DFT results

Zn-decorated Σ5 (210)[001] symmetric tilt GB in face-centred cubic Cu (solute in place of Cu, solute density per area 1.17 nm⁻²) was studied in LAK + Landauer transport (remark: the same calculation in r2SCAN missed its lab check on pure metals' clean boundaries; may not be converged), where its added area-specific resistance vs. the undoped boundary equals -0.010 fΩ m², its area-normalized resistance equals 0.135 fΩ m², its mean probability of electron backscattering at the interface equals 13.5 % and its area-normalised Landauer conductance, G/A equals 0.9986 ×10¹⁵ S/m².
Cl at the asymmetric 31° grain boundary (-5 -3 4)/(-3 2 1) in θ-CuAl2 (minimum-energy arrangement found, solute density 3.63 atoms nm⁻²) was studied in LAK + Landauer transport (remark: the same calculation in r2SCAN missed its lab check on pure metals' clean boundaries; the solute changed the boundary's structure), where its added area-specific resistance vs. the undoped boundary equals 0.665 fΩ m², its area-normalized resistance equals 1.70 fΩ m², its ⟨R⟩ for electrons impinging from the (5̄ 3̄ 4) grain equals 61.8 %, its ⟨R⟩ for electrons impinging from the (3̄ 2 1) grain equals 60.6 % and its area-normalised Landauer conductance, G/A equals 0.3603 ×10¹⁵ S/m².